RuSi2 [P4/mmm, #123] / HSE / density of states within about 0.2 eV of the Fermi level: 0.229 states/eV per atom / mean Fermi velocity: 4.231 10⁵ m/s
GePtTi [P63/mmc, #194] / SCAN+rVV10 / volume: 14.9 Å³/atom
Zr2CB [Pmma] / r²SCAN / volume: 13.9 Å³/atom
KScTe2 [P63/mmc, #194] / r²SCAN / hole mass (harmonic mean over directions): 0.352 m_e
nickel germanide [P4/nmm, #129], -3% biaxial strain in the (110) plane / SCAN+rVV10 / density of states within about 0.2 eV of the Fermi level: 0.295 states/eV per atom / mean Fermi velocity: 6.124 10⁵ m/s / energy relative to the unstrained cell: 31.54 meV/atom / mean in-plane stress, positive in tension: -14.57 GPa
As2Mg [I4122, #98] / rSCAN / volume: 24.1 Å³/atom
Al2Mo3Ru3 [R32, #155] / LDA / formation energy: -0.17 eV/atom
cadmium silicon phosphide [I-42d, #122] / r²SCAN+D3(BJ) / theoretical smallest direct gap: 1.567 eV; vs experimental value: smallest direct gap = 2.71 eV (chalcopyrite, 90 K, thermoreflectance)
AgAl3Ba [I4mm, #107], on the lattice of BaAgGa3 / GGA-PBEsol / phonon-limited resistivity at 300 K: 25.4 μΩ cm
Ba2Bi2Mg [Cmc21, #36] / GGA-PBEsol / mean electron effective mass: 0.09 m_e
Na2PbSnCl6 [R3] / r²SCAN (remark: without LO-TO splitting) / highest zone-center phonon frequency: 232 cm-1
Al2As2GaP [P3m1, #156], at 4 GPa / r²SCAN / change in volume: -4.424 %
In2Ni2Te [P-6m2, #187] / LDA / formation energy: 0.02 eV/atom
In2Ni9Sb [P-3m1, #164] / LDA / net magnetic moment: 0.00 μB/atom
BrS [Aea2, #41] / r²SCAN+D3(BJ) (remark: doubtful: it relaxed to a cell whose proportions differ from the given one's by over 8%) / theoretical band gap: 2.15 eV
Al3Sr2Zn [R-3m, #166] / GGA-PBEsol / volume: 22.5 Å³/atom